First-principles data

- Ga₂Ti₂Sn₂O₉ (space group No. 55): DFT-r2SCAN bulk elastic modulus 109 GPa
- Rb₃SbTe₄ (space group No. 217): r2SCAN+rVV10 bulk elastic modulus 13 GPa
- TmZrGa₄ (space group No. 119): DFT-r2SCAN bulk elastic modulus 89 GPa
- VNi₃ (space group No. 63): DFT-r2SCAN bulk elastic modulus 240 GPa
- TiFe₃Co₂N (space group No. 123): DFT-r2SCAN bulk elastic modulus 203 GPa
- Ca4Ti3O10 (space group Pbca): DFT-r2SCAN bulk elastic modulus 166 GPa
- BaSrBi6 (space group Fm-3m): r2SCAN+rVV10 bulk elastic modulus 47 GPa
- ZnGa₂SiAs₄ (space group No. 121): DFT-r2SCAN bulk elastic modulus 75 GPa